DFT results

- molybdenite (MoS2) (#194), Mo-site Sc (Sc_Mo): r²SCAN+rVV10 with HSE06 band edges (remark: further charges may be stable) charge-state transition level (-1/0) referenced to the VBM 0.17 eV, charge-state transition level (-1/0) under the CBM 1.30 eV, charge-state transition level (-2/-1) referenced to the VBM 0.93 eV, charge-state transition level (-2/-1) under the CBM 0.55 eV
- Ca2Zr3O8 (#12), O-site F (F_O), Wyckoff position 4i (0.4, 0, 0.57): r²SCAN with HSE06 band edges (remark: further charges may be stable) 0–0 transition energy for hole capture starting from charge state 0 4.70 eV, relaxation energy for hole capture in charge state 0 1.12 eV, mean phonon energy Eph for capture of a hole by the 0 charge state 63 meV, lower bound on the electron–phonon coupling strength (Huang–Rhys S) for hole capture at defect charge 0 17.8, crossing-point barrier for nonradiative multiphonon hole capture by the center in charge state 0 2.83 eV, PL peak position for radiative hole capture by the 0 charge state 3.57 eV
- Si, Al–vacancy pair (V_Si–Al_Si): r²SCAN (remark: at or just beyond a band edge in HSE06) charge-state transition level (-3/-2) referenced to the VBM 0.97 eV
- Ag3FeF8 (#1), (010) face, top layer F, then AgF and, on the other side, top layer F, then F and 2 Ag: r²SCAN average surface energy of the two slab faces 0.33 J/m², mean surface stress (fxx + fyy)/2 (tension positive) 0.9 N/m